- Li₁₂HgCd₅S₁₂ (P-42m): r2SCAN+rVV10 average volume per atom 19.2 A^3/atom
- RbBaBiF6 (P3): r2SCAN+U average volume per atom 17.2 A^3/atom
- Ba3ScTi2O9 (Cmcm): r2SCAN average volume per atom 14.0 A^3/atom
- CsRbLiGaAs₂ (Cmce): HSE06+D3 average volume per atom 25.7 A^3/atom
- V₆Mo₅Ru (Immm): r2SCAN average volume per atom 14.1 A^3/atom
- CsBa₇Bi₃Se₃ (R3): r2SCAN+rVV10 average volume per atom 39.7 A^3/atom
- Al₂W₃N₆ (Cm): r2SCAN average volume per atom 9.9 A^3/atom
- CsPt₄Al₄ (I422): r2SCAN average volume per atom 19.9 A^3/atom